Computed values

Calculations on IrPt3Sn8 (Pm-3m) with LDA (remark: doubtful: it includes the strain energy of another functional's geometry) yield a formation enthalpy of -0.4 eV per atom.
With HSE06, we obtain for ZnHg2S3 (Cc) a formation enthalpy of -0.5 eV per atom.
Calculations on ordered Cd0.5Mg0.5Se0.25Te0.75 (R3m) with PBEsol yield a formation enthalpy of -0.6 eV per atom.
With HSE06, we obtain for Pd2CuGa (P4/mmm) a formation enthalpy of -0.6 eV per atom.
Calculations on Sn2Zn3Te5 (I-4m2) with LDA yield a formation enthalpy of -0.1 eV per atom.
With HSE06, we obtain for ordered W0.75Mo0.25Ge0.25Si1.75 (P4mm) (remark: doubtful: it includes the strain energy of another functional's geometry) a formation enthalpy of -0.4 eV per atom.
With HSE06, we obtain for Ba4SbICl4 (Cm) a formation enthalpy of -2.3 eV per atom.
With r²SCAN+SOC, we obtain for In2Y6Ga3Si (I4mm) a formation enthalpy of -0.6 eV per atom.
Calculations on KCdP (P4/nmm) with PBEsol+D3(BJ) yield a formation enthalpy of -0.4 eV per atom.
With r²SCAN, we obtain for AgTe2S (Cm) a formation enthalpy of 0.0 eV per atom.
Calculations on ZrC2 (P6/mmm) with r²SCAN yield a formation enthalpy of 0.7 eV per atom.
Calculations on KSbTe2 (R-3m) with HSE06 yield a formation enthalpy of -0.6 eV per atom.
Calculations on SnSSe (P-3m1) with optB88-vdW (remark: doubtful: it includes the strain energy of another functional's geometry) yield a formation enthalpy of -0.3 eV per atom.
Calculations on ordered Ga0.5Al0.5Sb (Pmn21) with PET-OMat-S (machine-learned potential) yield a formation enthalpy of -0.1 eV per atom.
With rev-vdW-DF2, we obtain for chalcopyrite copper aluminum selenide (I-42d) (remark: doubtful: it includes the strain energy of another functional's geometry) a formation enthalpy of -0.6 eV per atom.
With HSE06, we obtain for Ti3TaAl4 (C2/m) a formation enthalpy of -0.4 eV per atom.